Computed values

compound  case  functional  shortest interfacial Ga-P bond, adsorbate Ga to substrate P [Å]  largest change in Ga–C bond distance upon adsorption [Å]
GaEt3 adsorbed on bare InP(110)  coverage 0.68 per nm², intact  r²SCAN+rVV10  2.50  0.068